HSEsol predicts that CuLa2NiPd(010) [P21/m, no. 11] (thickness t = 8.3 Å) has a work function of 2.86 eV. DFT (PBEsol) predicts that the (100) facet of Fe2B (diiron boride) [I4/mcm, no. 140] (thickness t = 7.5 Å) has a density of states within about 0.2 eV of the Fermi level of 0.873 states/eV per atom, a spin polarisation near the Fermi level of -25.45 % and a largest spin moment on one atom of 2.449 μB. r²SCAN+rVV10 gives As5Sb3Se12 [Pm, no. 6] (remark: doubtful: it includes the strain energy of another functional's geometry) an energy of mixing from Sb2Se3 and As2Se3 in the Pnma structure of 13.30 meV/atom. r2SCAN meta-GGA gives the neutral nickel vacancy (next to 5 Co, 1 Ir and 6 Ni) in Co3IrNi4 [C2/m, no. 12] (32-atom simulation cell, with respect to the elemental phases) a defect formation energy of 1.60 eV. r2SCAN meta-GGA gives a neutral H interstitial in Ag9Cu3Sn4 [Pm] (32-atom cell, from the pure elements) a defect formation energy of 0.72 eV. r²SCAN+rVV10 predicts that a chlorine atom occupying a sulfur lattice site (next to 2 Mo and 1 Nb) in Mo3NbS3Se5 [Cm, no. 8] (1 of 6 replaced) has a density of states within about 0.4 eV of the Fermi level of 0.200 states/eV per atom. TASK predicts that a neutral silicon antisite on the hafnium site (site 3 of 4) in C2HfSi [P3m1, no. 156] (48-atom simulation cell) has a theoretical widest gap near the Fermi level of 1.482 eV and a theoretical gap between filled and empty levels of 1.482 eV. HSEsol gives the neutral arsenic vacancy in AsGaIn3P3 [P3m1, no. 156] (32-atom simulation cell) a theoretical widest gap near the Fermi level of 0.330 eV and a theoretical gap between filled and empty levels of 0.000 eV. SevenNet-l3i5 (machine-learned potential) predicts that a neutral sulfur antisite on the tellurium site in ordered ScTe0.5S0.5 [R3m, no. 160] (28-atom simulation cell, with respect to the elemental phases) has a defect formation energy of -0.78 eV. r2SCAN meta-GGA predicts that the (10-11) surface of Y4Pd2Ag [R-3m] (4.2 Å film) has a mean distance to the nearest neighbour of 2.801 Å, a distance between the film's outermost nuclei of 3.347 Å and a shortest distance between two atoms of 2.755 Å. HSE06 hybrid DFT gives the (010) facet of NaO3 (sodium ozonide) [Imm2, no. 44] (thickness t = 13.5 Å) a work function of 5.77 eV. r²SCAN+D4+SOC gives the neutral tellurium vacancy (next to 4 Cd) in Cd4HgSeTe4 [Cm, no. 8] (30-atom simulation cell, with respect to the elemental phases) (remark: doubtful: it includes the strain energy of another functional's geometry) a defect formation energy of 2.97 eV.